Calculated properties

crystal & space group & method & result \\
\hline
ScW$_2$Mo$_3$ & P4/mmm & r2SCAN & nearest-neighbour W–Mo distance 2.69 angstrom; nearest-neighbour Sc–Mo distance 2.90 angstrom \\
Rb4CeY3Te8 & R-3m & r2SCAN+rVV10 & nearest-neighbour Y–Te distance 3.11 angstrom; nearest-neighbour Ce–Te distance 3.19 angstrom; nearest-neighbour Rb–Te distance 3.57 angstrom \\
SrGe$_7$N$_{10}$ & Pc & r2SCAN & nearest-neighbour Ge–N distance 1.77 angstrom; nearest-neighbour Sr–N distance 2.58 angstrom \\
La$_8$GeAs$_3$Te$_4$ & R-3m & r2SCAN+rVV10 & nearest-neighbour La–Ge distance 3.05 angstrom; nearest-neighbour La–As distance 3.06 angstrom; nearest-neighbour La–Te distance 3.27 angstrom \\
NbFeAl$_2$ & P4/mmm & r2SCAN & nearest-neighbour Fe–Al distance 2.46 angstrom; nearest-neighbour Nb–Al distance 2.89 angstrom \\
PtCu$_2$Zn$_3$ & P-3m1 & r2SCAN & nearest-neighbour Cu–Zn distance 2.51 angstrom; nearest-neighbour Pt–Zn distance 2.58 angstrom \\
Ag4Cl3F2 & C2/c & r2SCAN & nearest-neighbour Ag–F distance 2.20 angstrom; nearest-neighbour Ag–Cl distance 2.50 angstrom \\
HfNb(PO$_4$)$_3$ & R3c & r2SCAN & nearest-neighbour P–O distance 1.51 angstrom; nearest-neighbour Nb–O distance 1.95 angstrom; nearest-neighbour Hf–O distance 2.04 angstrom \\
C$_{11}$H$_9$F$_2$N$_5$OS & P-1 & r2SCAN+rVV10 & nearest-neighbour C–S distance 1.67 angstrom \\
La$_2$Ni$_4$RhSi$_3$ & P-4m2 & r2SCAN & nearest-neighbour Ni–Si distance 2.33 angstrom; nearest-neighbour Ni–Rh distance 2.46 angstrom; nearest-neighbour La–Ni distance 3.05 angstrom \\
SrCa$_2$Mg & P4mm & r2SCAN & nearest-neighbour Ca–Mg distance 3.43 angstrom; nearest-neighbour Sr–Mg distance 3.64 angstrom; NN Ca–Ca separation 3.91 angstrom \\
C$_{13}$H$_{10}$N$_4$O & P-1 & r2SCAN+rVV10 & nearest-neighbour C–H distance 1.08 angstrom; nearest-neighbour C–N distance 1.16 angstrom; nearest-neighbour C–O distance 1.23 angstrom; NN C–C separation 1.37 angstrom \\
Ba$_3$SrIr$_2$O$_9$ & P-3m1 & r2SCAN & nearest-neighbour Ir–O distance 1.91 angstrom; nearest-neighbour Sr–O distance 2.35 angstrom; nearest-neighbour Ba–O distance 2.90 angstrom \\
CaAuScS$_3$ & Cmcm & r2SCAN & nearest-neighbour Au–S distance 2.30 angstrom; nearest-neighbour Sc–S distance 2.59 angstrom; nearest-neighbour Ca–S distance 2.76 angstrom \\
TiVC & I-42d & r2SCAN & nearest-neighbour V–C distance 2.01 angstrom; nearest-neighbour Ti–C distance 2.09 angstrom \\
C$_{14}$H$_{11}$NO$_2$ & P-1 & r2SCAN+rVV10 & nearest-neighbour H–N distance 1.05 angstrom; nearest-neighbour C–H distance 1.08 angstrom; nearest-neighbour C–O distance 1.25 angstrom; nearest-neighbour C–N distance 1.35 angstrom; NN C–C separation 1.37 angstrom \\
Y$_4$Pd$_{12}$Zn & Im-3m & r2SCAN & nearest-neighbour Pd–Zn distance 2.41 angstrom; NN Pd–Pd separation 2.75 angstrom; nearest-neighbour Y–Pd distance 2.96 angstrom \\
BaMnSiSe$_4$ & P2$_1$/m & r2SCAN+rVV10 & nearest-neighbour Si–Se distance 2.24 angstrom; nearest-neighbour Mn–Se distance 2.52 angstrom; nearest-neighbour Ba–Se distance 3.30 angstrom \\
Li$_5$Hg$_3$ & Cmmm & r2SCAN & nearest-neighbour Li–Hg distance 2.77 angstrom; NN Li–Li separation 2.83 angstrom \\
CsCdUTe$_3$ & Cmcm & r2SCAN+rVV10 & nearest-neighbour Cd–Te distance 2.80 angstrom; nearest-neighbour U–Te distance 3.20 angstrom; nearest-neighbour Cs–Te distance 3.81 angstrom \\
Mn3Fe2W(PO4)6 & P1 & r2SCAN+U & nearest-neighbour P–O distance 1.48 angstrom; nearest-neighbour Mn–O distance 1.86 angstrom; nearest-neighbour W–O distance 1.86 angstrom; nearest-neighbour Fe–O distance 2.01 angstrom \\
RuRhPd & P4/nmm & r2SCAN & nearest-neighbour Ru–Rh distance 2.65 angstrom; NN Pd–Pd separation 2.69 angstrom \\
Rb$_2$CuBrCl$_3$ & Aea2 & r2SCAN+U+rVV10 & nearest-neighbour Cu–Cl distance 2.26 angstrom; nearest-neighbour Cu–Br distance 2.53 angstrom; nearest-neighbour Rb–Cl distance 3.30 angstrom \\
ordered In$_{0.75}$Al$_{0.25}$Te & Pmn2$_1$ & r2SCAN+rVV10 & nearest-neighbour Al–Te distance 2.63 angstrom; nearest-neighbour In–Te distance 2.94 angstrom \\
MnPd2Pt9 & P4/mmm & r2SCAN & nearest-neighbour Mn–Pt distance 2.75 angstrom; NN Pt–Pt separation 2.75 angstrom; nearest-neighbour Pd–Pt distance 2.77 angstrom \\
Sc3BrCl7 & Cm & r2SCAN+rVV10 & nearest-neighbour Sc–Cl distance 2.49 angstrom; nearest-neighbour Sc–Br distance 2.71 angstrom \\
HgCr2Se4 & Fd-3m & r2SCAN & nearest-neighbour Cr–Se distance 2.55 angstrom; nearest-neighbour Hg–Se distance 2.63 angstrom \\
α-cristobalite BeF2 & P41212 & r2SCAN & nearest-neighbour Be–F distance 1.55 angstrom \\
Fe2Al & C2/m & r2SCAN & NN Fe–Fe separation 2.47 angstrom; nearest-neighbour Fe–Al distance 2.55 angstrom \\
Y2MgSn2 & P4/mbm & r2SCAN & NN Sn–Sn separation 2.84 angstrom; nearest-neighbour Mg–Sn distance 3.00 angstrom; nearest-neighbour Y–Sn distance 3.08 angstrom \\
HfTi$_2$V & P4/mmm & r2SCAN & nearest-neighbour Ti–V distance 2.75 angstrom; nearest-neighbour Hf–Ti distance 2.99 angstrom \\
TiNi$_3$Zn$_2$ & P4/mmm & r2SCAN & nearest-neighbour Ni–Zn distance 2.48 angstrom; nearest-neighbour Ti–Ni distance 2.60 angstrom \\